r²SCAN gives cubic Ba<sub>2</sub>SmReO<sub>6</sub> (Fm-3m) an incompressibility of 151 GPa.
r2SCAN+rVV10 predicts that rhombohedral Na<sub>3</sub>NpCl<sub>6</sub> (R-3) has an energy above the convex hull of 60 meV/atom, an energy of cohesion of 3.86 eV atom⁻¹, a density ρ of 3.18 g/cm^3 and a formation energy per atom including spin-orbit coupling of -2.218 eV atom⁻¹.
r2SCAN+rVV10 gives tetragonal ScTe<sub>4</sub> (P4/mcc) a 400–700 nm absorption cross section per volume of a sphere in water in the small-particle limit of 11 μm²/μm³ and a 700–1350 nm absorption cross section per volume of a sphere in water in the small-particle limit of 4.8 μm²/μm³.
HSE06 gives SrPtP2O7 (Imma) a computed smallest direct gap of 2.26 eV, a computed E<sub>gap</sub> with SO coupling of 2.28 eV and a computed smallest direct gap including spin–orbit coupling (SOC) of 2.28 eV.
r2SCAN+U gives tetragonal AgCoAsO<sub>4</sub> (I-4) a band gap pressure coefficient of -11.1 meV/GPa, a computed dE_g/d ln V of 0.68 eV, a computed volume deformation potential of the minimum direct band gap of 1.27 eV, a d ln M/d ln V of 0.00 and a bulk modulus −V(∂P/∂V) of 61.4 GPa.
r²SCAN gives GdIr2B2 (Fddd) (remark: metallic, and in good metals electrons carry most of the heat) a K/μ of 3.99, a longitudinal elastic wave velocity (v<sub>l</sub>) of 4.67 km/s, a transverse wave speed c<sub>T</sub> of 2.02 km/s, a v<sub>m</sub> of 2.28 km/s, a T<sub>Debye</sub> of 278 K and a minimal lattice thermal conductivity (k<sub>min</sub>) of 0.81 W/(m·K).
r2SCAN+rVV10 gives triclinic C<sub>6</sub>H<sub>34</sub>B<sub>20</sub>N<sub>2</sub>O<sub>2</sub> (P-1) a H–N nearest-neighbor distance of 1.02 Å, a C–H nearest-neighbor distance of 1.09 Å, a H–B nearest-neighbor distance of 1.18 Å, a C–O nearest-neighbor distance of 1.23 Å, a B–N nearest-neighbor distance of 1.54 Å and a minimum B–B interatomic distance of 1.68 Å.
r²SCAN gives orthorhombic Zr<sub>3</sub>N<sub>2</sub> (Immm) a mean Zr Bader volume of 16.0 Å³ and a mean N Bader volume of 12.7 Å³.
r2SCAN+rVV10 gives monoclinic Y<sub>6</sub>SnTe<sub>2</sub>Se<sub>3</sub> (C2/m) an elastic stiffness constant C<sub>44</sub> of 61.9 GPa, an elastic stiffness constant C<sub>55</sub> of 61.8 GPa, an elastic stiffness constant C<sub>66</sub> of 43.3 GPa, an elastic stiffness constant C<sub>15</sub> of -24.2 GPa, an elastic stiffness constant C<sub>25</sub> of 24.3 GPa and an elastic stiffness constant C<sub>35</sub> of 0.2 GPa.
r²SCAN gives CrRu4Al3 (I4/mmm) a ρλ product along the least favorable axis of 22.5 ×10⁻¹⁶ Ω m².
r2SCAN+U gives rhombohedral CaLa<sub>2</sub>MnO<sub>6</sub> (R-3) an energy above the convex hull of 13 meV/atom and a density ρ of 5.97 g/cm^3.
r²SCAN gives monoclinic Pd<sub>2</sub>Cu<sub>2</sub>Au (C2/m) an elastic stiffness constant C<sub>11</sub> of 220 GPa, an elastic stiffness constant C<sub>12</sub> of 161 GPa, an elastic stiffness constant C<sub>13</sub> of 118 GPa, an elastic stiffness constant C<sub>22</sub> of 212 GPa, an elastic stiffness constant C<sub>23</sub> of 138 GPa and an elastic stiffness constant C<sub>33</sub> of 254 GPa.
r2SCAN+rVV10 gives TlCe2Se6 (Immm) a magnetic moment on the cerium atom of 0.57 Bohr magnetons.
r²SCAN gives cubic ZrCoIrSn (F-43m) a n(Sn 5s) per atom summed over filled states of 1.3, a tin 5s band centre (filled states only, Fermi level at zero) of -9.16 eV, a n(Sn 5p) per atom summed over filled states of 3.0 and a tin 5p band centre (filled states only, Fermi level at zero) of -4.39 eV.
r²SCAN gives cubic Pd<sub>4</sub>In<sub>3</sub>Sn (Im-3m) a V/N of 17.7 Å³/atom.
r²SCAN predicts that tetragonal ordered Mn<sub>3</sub>Ga<sub>0.5</sub>Al<sub>0.5</sub> (P4/mmm) has a Mn–Al nearest-neighbor distance of 2.67 Å, a minimum Mn–Mn interatomic distance of 2.67 Å and a Mn–Ga nearest-neighbor distance of 2.68 Å.